{"compound": "ligand redistribution IrCl3(g) + Zn(C2H5)2(g) → Ir(C2H5)Cl2(g) + Zn(C2H5)Cl(g)", "method": "PW6B95-D3(BJ)//ωB97X-D3(BJ)", "remark": "not checked against measurements; a species has a lower, rearranged form; strong spin-orbit coupling is left out", "enthalpy change of the reaction at 298 K [kJ mol⁻¹]": -174.3}
{"compound": "the gas-phase reaction AlCl2(OiPr) → AlHCl2 + Me2CO", "method": "PBE0-D3(BJ)", "remark": "not checked against measurements", "reaction enthalpy ΔHr at T = 298 K [kJ mol⁻¹]": 177.7, "reaction entropy change at 298 K, 1 bar [J/(mol K)]": 178}
{"compound": "the gas-phase reaction Ba(acac)2 + H2O → Ba(OH)(acac) + Hacac", "system": "acac: acetylacetonato", "method": "PBE0-D3(BJ)", "remark": "not checked against measurements", "reaction enthalpy ΔHr at T = 298 K [kJ mol⁻¹]": 99.6, "reaction entropy change at 298 K, 1 bar [J/(mol K)]": 44}
{"compound": "the gas-phase abstraction TiCpCl3 + CH3 → TiCpCl2 + CH3Cl", "method": "CCSD(T)//ωB97X-D3(BJ)", "remark": "the same calculation in ωB97M-V missed its lab check on transition metals' reaction enthalpies", "enthalpy change of the reaction at 298 K [kJ mol⁻¹]": 7.2}
{"compound": "the gas-phase reaction GaH2(NEt2) → GaH3 + EtN=CHMe", "method": "PBE0-D3(BJ)", "remark": "not checked against measurements", "reaction enthalpy ΔHr at T = 298 K [kJ mol⁻¹]": 130.3, "reaction entropy change at 298 K, 1 bar [J/(mol K)]": 161}
{"compound": "gas-phase reaction Ni(dmamp)2 + H2O → Ni(OH)(dmamp) + Hdmamp", "system": "dmamp: 1-dimethylamino-2-methyl-2-propoxo", "method": "PBE0-D3(BJ)", "remark": "not checked against measurements; a ground state's spin is unsure", "reaction enthalpy ΔHr at T = 298 K [kJ mol⁻¹]": 75.7, "reaction entropy change at 298 K, 1 bar [J/(mol K)]": 94}
{"compound": "gas-phase reaction SiH3OCH3 → SiHOCH3 + H2", "method": "ωB97M(2)//PBE0-D3(BJ)", "remark": "not checked against measurements", "reaction enthalpy ΔrH at T = 298 K [kJ mol⁻¹]": 178.2}
{"compound": "gas-phase reaction La(NEtMe)3 → LaH(NEtMe)2 + MeN=CHMe", "method": "CCSD(T)//PBE0-D3(BJ)", "remark": "not checked against measurements", "reaction enthalpy ΔHr at T = 298 K [kJ mol⁻¹]": 172.3}
{"compound": "gas-phase reaction WCl5 + Si(OH)2(OSiH3)2 → W(OSi(OH)(OSiH3)2)Cl4 + HCl", "system": "second reactant: a molecular model of a geminal silanol; surface modeled: silica", "method": "r2SCAN-D4//ωB97X-D3(BJ)", "remark": "not checked against measurements; strong spin-orbit coupling is left out", "enthalpy change of the reaction at 298 K [kJ mol⁻¹]": -45.9}
{"compound": "gas-phase reaction Ta((CH3)3CN)(N(CH3)2)3 → TaH((CH3)3CN)(N(CH3)2)2 + CH3NCH2", "method": "PBE0-D3(BJ)", "remark": "not checked against measurements", "reaction enthalpy ΔrH at T = 298 K [kJ mol⁻¹]": 194.5, "ΔS at 298 K and 1 bar [J/(mol K)]": 190}
{"compound": "the gas-phase insertion SiH2I2 + SiH2 → SiH2ISiH2I", "method": "PW6B95-D3(BJ)//ωB97X-D3(BJ)", "enthalpy change of the reaction at 298 K [kJ mol⁻¹]": -240.9}
{"compound": "gas-phase reaction SiH3OCH(CH3)2 → CH3C(CH3)O + SiH4", "method": "rev-vdW-DF2//PBE0-D3(BJ)", "remark": "not checked against measurements", "reaction enthalpy ΔrH at T = 298 K [kJ mol⁻¹]": 118.6}
{"compound": "gas-phase reaction CH3CH(CH3)NCCHNC(CH3)CH3 → CH3C(CH3)NCHCNH + CH3CHCH2", "method": "ωB97M-V//PBE0-D3(BJ)", "remark": "not checked against measurements", "reaction enthalpy ΔrH at T = 298 K [kJ mol⁻¹]": 85.1}
{"compound": "gas-phase reaction AlHBr2 → AlBr + HBr", "method": "ωB97M(2)//PBE0-D3(BJ)", "remark": "the same calculation in ωB97M-V missed its lab check", "reaction enthalpy ΔrH at T = 298 K [kJ mol⁻¹]": 205.7}
{"compound": "gas-phase reaction SiH2(CH3)2 → SiH(CH3)2 + H", "method": "PBE0-D3(BJ)", "remark": "not checked against measurements", "reaction enthalpy ΔrH at T = 298 K [kJ mol⁻¹]": 371.0, "ΔS at 298 K and 1 bar [J/(mol K)]": 125}
{"compound": "ligand redistribution NbF5(g) + SiH2Cl2(g) → NbHF4(g) + SiHCl2F(g)", "method": "r2SCAN-D4//ωB97X-D3(BJ)", "remark": "not checked against measurements", "enthalpy change of the reaction at 298 K [kJ mol⁻¹]": 26.2}
{"compound": "gas-phase formation of SiHCl2N(CH3)2 and HCl from SiHCl3 and HN(CH3)2 by protonolysis", "method": "CCSD(T)//ωB97X-D3(BJ)", "enthalpy change of the reaction at 298 K [kJ mol⁻¹]": 11.5}
{"compound": "gas-phase reaction ZnH(NEt2) → ZnH2 + EtN=CHMe", "method": "ωB97M-V//PBE0-D3(BJ)", "remark": "not checked against measurements", "reaction enthalpy ΔHr at T = 298 K [kJ mol⁻¹]": 94.2, "reaction Gibbs free energy at 298 K and 1 bar [kJ mol⁻¹]": 48, "reaction Gibbs free energy at 500 K and 1 bar [kJ mol⁻¹]": 16, "reaction Gibbs free energy at 700 K and 1 bar [kJ mol⁻¹]": -17}
{"compound": "gas-phase reaction GeCl3(OEt) → GeCl3(OH) + C2H4", "method": "r2SCAN-D4//PBE0-D3(BJ)", "remark": "not checked against measurements", "reaction enthalpy ΔHr at T = 298 K [kJ mol⁻¹]": 68.3}
{"compound": "gas-phase reaction TaHI4 → TaI3 + HI", "method": "r2SCAN-D4//PBE0-D3(BJ)", "remark": "not checked against measurements", "reaction enthalpy ΔHr at T = 298 K [kJ mol⁻¹]": 243.1}
{"compound": "ligand redistribution ScBr3(g) + Zn(C2H5)2(g) → Sc(C2H5)Br2(g) + Zn(C2H5)Br(g)", "method": "r2SCAN-D4//ωB97X-D3(BJ)", "remark": "not checked against measurements", "enthalpy change of the reaction at 298 K [kJ mol⁻¹]": 18.8}
{"compound": "gas-phase reaction AlI3 + H2O → AlI2(OH) + HI", "method": "CCSD(T)//PBE0-D3(BJ)", "remark": "not checked against measurements", "reaction enthalpy ΔHr at T = 298 K [kJ mol⁻¹]": 7.5}
{"compound": "gas-phase protolysis MoOCl4 + CH3CH(CH3)OH → MoO(CH3CH(CH3)O)Cl3 + HCl", "method": "ωB97M-V//ωB97X-D3(BJ)", "remark": "this method missed its lab check on transition metals' reaction enthalpies", "enthalpy change of the reaction at 298 K [kJ mol⁻¹]": -47.3, "Gibbs free energy of reaction at 100 °C and 1 bar [kJ mol⁻¹]": -36.6, "Gibbs free energy of reaction at 200 °C and 1 bar [kJ mol⁻¹]": -33.1, "Gibbs free energy of reaction at 300 °C and 1 bar [kJ mol⁻¹]": -29.7, "Gibbs free energy of reaction at 400 °C and 1 bar [kJ mol⁻¹]": -26.3}
{"compound": "the gas-phase reaction Al(C2H5)2Cp → AlH(C2H5)Cp + C2H4", "method": "rev-vdW-DF2//PBE0-D3(BJ)", "remark": "the same calculation in ωB97M-V missed its lab check", "reaction enthalpy ΔrH at T = 298 K [kJ mol⁻¹]": 110.2}
{"compound": "gas-phase oxidative addition WCp2 + NH3 → WH(NH2)Cp2", "method": "PW6B95-D3(BJ)//ωB97X-D3(BJ)", "remark": "the same calculation in ωB97M-V missed its lab check on transition metals' reaction enthalpies; strong spin-orbit coupling is left out", "enthalpy change of the reaction at 298 K [kJ mol⁻¹]": -112.0}
{"compound": "ligand redistribution TaBr5(g) + AlCl3(g) → TaBr4Cl(g) + AlBrCl2(g)", "method": "PW6B95-D3(BJ)//ωB97X-D3(BJ)", "remark": "not checked against measurements", "enthalpy change of the reaction at 298 K [kJ mol⁻¹]": -0.3}
{"compound": "the gas-phase reaction CH3NCH2 → CH2NCH2 + H", "method": "rev-vdW-DF2//PBE0-D3(BJ)", "remark": "not checked against measurements", "reaction enthalpy ΔrH at T = 298 K [kJ mol⁻¹]": 359.7}
{"compound": "gas-phase reaction BH2OC(CF3)(CHC(CF3)(O)) → BHOC(CF3)(CHC(CF3)(O)) + H", "method": "ωB97M(2)//PBE0-D3(BJ)", "remark": "not checked against measurements", "reaction enthalpy ΔrH at T = 298 K [kJ mol⁻¹]": 192.2}
{"compound": "ligand redistribution MoI4(g) + AlH(CH3)2(g) → MoHI3(g) + Al(CH3)2I(g)", "method": "CCSD(T)//ωB97X-D3(BJ)", "remark": "not checked against measurements", "enthalpy change of the reaction at 298 K [kJ mol⁻¹]": -29.1}
{"compound": "the gas-phase reaction Mo(OiPr)5 → Mo(OH)(OiPr)4 + propene", "method": "PBE0-D3(BJ)", "remark": "not checked against measurements", "reaction enthalpy ΔHr at T = 298 K [kJ mol⁻¹]": 76.1, "reaction entropy change at 298 K, 1 bar [J/(mol K)]": 185}
{"compound": "gas-phase reaction Ru(allyl)2(cod) + NH3 → Ru(allyl)(NH2)(cod) + propene", "system": "cod: 1,5-cyclooctadiene", "method": "ωB97M(2)//PBE0-D3(BJ)", "remark": "not checked against measurements", "reaction enthalpy ΔHr at T = 298 K [kJ mol⁻¹]": 107.1}
{"compound": "gas-phase reaction Ge(NEtMe)4 → Ge(NHMe)(NEtMe)3 + C2H4", "method": "ωB97M(2)//PBE0-D3(BJ)", "remark": "not checked against measurements", "reaction enthalpy ΔHr at T = 298 K [kJ mol⁻¹]": 85.3}